Computed values

O⁺ elimination from TiOBr₂⁺ in vacuum to yield TiBr₂
functional: ωB97M-V//ωB97X-D3(BJ)
remark: not checked against measurements
reaction energy for dissociation at 0 K: 9.70 eV

amorphous In-Ga-Zn oxide (In:Ga:Zn = 3:2:1), O atom (bonded to 2 In and 2 Ga; 2.47 Å from the defect) at an O vacancy holding two H (charge 0; as two H on metals; the missing O was bonded to 2 In and 1 Zn; nearest metals In at 2.0 Å, Zn at 2.3 Å, In at 2.4 Å, Ga at 2.8 Å and Ga at 3.4 Å)
functional: r²SCAN
remark: such values missed their lab check; a learned potential made the glass
NQCC C_Q for ¹⁷O: -2.94 MHz
η (EFG): 0.76

surface-chlorinated monoclinic HfO₂(1̄11) (Cl coverage: 9.2 atoms/nm²), reaction Hf(CH3CN)* + CH3CN(g) → Hf(CH3CN)2* at a top Hf atom (originally bonded to 4 O and 3 Cl), 1.31 nm² surface cell
functional: ωB97M-V//r2SCAN+rVV10
remark: not checked against measurements; a state may be metastable; includes the strain of a crowded layer; may include a rearrangement of the surface
energy change on ligand uptake: -0.48 eV

alpha-Al₂O₃ (#167), Mgᵢ, in the lowest-energy configuration along its migration path
functional: HSE
remark: not checked against measurements
relaxation volume of the defect with charge +2, electron chemical potential at the VBM: 11.2 Å^3
V_rel (q = +2, EF = CBM): 27.6 Å^3